removal of one hydrogen atom from an isolated GeH2(PH3) molecule to leave GeH(PH3) | r2SCAN-D4//ωB97X-D3(BJ) (remark: not checked against measurements) | 0 K bond dissociation energy: 2.82 eV
removal of one fluorine atom from an isolated IrF2(OH) molecule to leave IrF(OH) | r2SCAN-D4//ωB97X-D3(BJ) (remark: not checked against measurements) | 0 K bond dissociation energy: 3.68 eV
the gas-phase dissociation Se(OH)(OMe) → Se(OH) + OCH3 | ωB97M-V//ωB97X-D3(BJ) (remark: not checked against measurements) | 0 K bond dissociation energy: 2.36 eV
gas-phase dissociation InMeI → InI + CH3 | r2SCAN-D4//ωB97X-D3(BJ) (remark: not checked against measurements) | 0 K bond dissociation energy: 0.64 eV
removal of one bromine atom from an isolated CrOBr3 molecule to leave CrOBr2 | r2SCAN-D4//ωB97X-D3(BJ) (remark: not checked against measurements) | 0 K bond dissociation energy: 2.21 eV
GeCl2 + NH2 dissociation channel of the isolated GeCl2(NH2) molecule | B2GP-PLYP-D3(BJ)//ωB97X-D3(BJ) (remark: not checked against measurements) | 0 K bond dissociation energy: 1.62 eV
removal of one fluorine atom from an isolated HfF2Cl2 molecule to leave HfFCl2 | PBE0-D3(BJ)//ωB97X-D3(BJ) (remark: not checked against measurements) | 0 K bond dissociation energy: 6.73 eV
removal of one oxygen atom from an isolated WOCl molecule to leave WCl | B2GP-PLYP-D3(BJ)//ωB97X-D3(BJ) (remark: not checked against measurements) | 0 K bond dissociation energy: 7.78 eV
gas-phase dissociation Hthd → (CH3)3CCCHC(O)C(CH3)3 + OH, parent molecule: 2,2,6,6-tetramethyl-3,5-heptanedione (enol) | PBE0-D3(BJ)//ωB97X-D3(BJ) (remark: not checked against measurements) | 0 K bond dissociation energy: 5.10 eV
removal of one fluorine atom from an isolated TiH2F2 molecule to leave TiH2F | ωB97M-V//ωB97X-D3(BJ) (remark: not checked against measurements; an electronic state is unsure) | 0 K bond dissociation energy: 5.98 eV
the gas-phase dissociation RuCp(CO) → RuCp + CO | PBE0-D3(BJ)//ωB97X-D3(BJ) (remark: not checked against measurements) | 0 K bond dissociation energy: 2.51 eV
removal of one chlorine atom from an isolated Mg(SiH3)Cl molecule to leave Mg(SiH3) | r2SCAN-D4//ωB97X-D3(BJ) (remark: not checked against measurements) | 0 K bond dissociation energy: 4.79 eV
the gas-phase dissociation CH2=C=CH2 → CH2C≡CH + H, parent molecule: allene | r2SCAN-D4//ωB97X-D3(BJ) (remark: not checked against measurements) | 0 K bond dissociation energy: 3.68 eV
removal of one bromine atom from an isolated AlH2Br molecule to leave AlH2 | ωB97M-V//ωB97X-D3(BJ) (remark: not checked against measurements) | 0 K bond dissociation energy: 4.43 eV
gas-phase dissociation GaCl3(py) → GaCl3 + pyridine, py: pyridine | PBE0-D3(BJ)//ωB97X-D3(BJ) (remark: not checked against measurements) | 0 K bond dissociation energy: 1.48 eV
the gas-phase dissociation SiBr(OMe)2 → SiBr(OMe) + OCH3 | CCSD(T)//ωB97X-D3(BJ) (remark: not checked against measurements) | 0 K bond dissociation energy: 2.90 eV
removal of one iodine atom from an isolated SiCl2BrI molecule to leave SiCl2Br | ωB97M-V//ωB97X-D3(BJ) (remark: not checked against measurements) | 0 K bond dissociation energy: 3.03 eV
the gas-phase dissociation SeO(OH) → SeO + OH | ωB97M-V//ωB97X-D3(BJ) (remark: not checked against measurements) | 0 K bond dissociation energy: 2.58 eV
removal of one iodine atom from an isolated TiI2 molecule to leave TiI | PBE0-D3(BJ)//ωB97X-D3(BJ) (remark: not checked against measurements) | 0 K bond dissociation energy: 3.58 eV
the gas-phase dissociation MoMeCl → MoMe + Cl | r2SCAN-D4//ωB97X-D3(BJ) (remark: not checked against measurements) | 0 K bond dissociation energy: 4.05 eV
gas-phase dissociation AsCl2(NHtBu) → AsCl2 + NHtBu | r2SCAN-D4//ωB97X-D3(BJ) (remark: not checked against measurements) | 0 K bond dissociation energy: 2.62 eV
fragmentation of BaO into barium and oxygen atoms in the vapor phase | PBE0-D3(BJ)//ωB97X-D3(BJ) (remark: not checked against measurements) | 0 K bond dissociation energy: 5.71 eV
gas-phase dissociation SnMeCl2 → SnCl2 + CH3 | PBE0-D3(BJ)//ωB97X-D3(BJ) (remark: not checked against measurements) | 0 K bond dissociation energy: 0.99 eV
gas-phase dissociation Ir(hfac)(C2H4) → Ir(hfac) + C2H4, hfac: hexafluoroacetylacetonato | PBE0-D3(BJ)//ωB97X-D3(BJ) (remark: not checked against measurements) | 0 K bond dissociation energy: 2.58 eV
gas-phase dissociation Ir(acac) → Ir + acac, acac: acetylacetonato | PBE0-D3(BJ)//ωB97X-D3(BJ) (remark: not checked against measurements; includes a large, rough spin-orbit shift) | 0 K bond dissociation energy: 3.14 eV
removal of one iodine atom from an isolated HfCl3I molecule to leave HfCl3 | PBE0-D3(BJ)//ωB97X-D3(BJ) (remark: not checked against measurements) | 0 K bond dissociation energy: 3.70 eV
the gas-phase dissociation SiF2(NH3) → SiF(NH3) + F | r2SCAN-D4//ωB97X-D3(BJ) (remark: not checked against measurements) | 0 K bond dissociation energy: 6.36 eV
GeCl2 + PH3 dissociation channel of the isolated GeCl2(PH3) molecule | ωB97M-V//ωB97X-D3(BJ) (remark: not checked against measurements) | 0 K bond dissociation energy: 0.34 eV
gas-phase dissociation NbCl4(NHMe) → NbCl4 + NHMe | ωB97M-V//ωB97X-D3(BJ) (remark: not checked against measurements) | 0 K bond dissociation energy: 2.51 eV
removal of one hydrogen atom from an isolated SnH2 molecule to leave SnH | CCSD(T)//ωB97X-D3(BJ) (remark: not checked against measurements) | 0 K bond dissociation energy: 2.58 eV
SiCl3 + SH dissociation channel of the isolated SiCl3(SH) molecule | r2SCAN-D4//ωB97X-D3(BJ) (remark: not checked against measurements) | 0 K bond dissociation energy: 3.62 eV
GaF(OH) + OH dissociation channel of the isolated GaF(OH)2 molecule | B2GP-PLYP-D3(BJ)//ωB97X-D3(BJ) (remark: not checked against measurements) | 0 K bond dissociation energy: 4.31 eV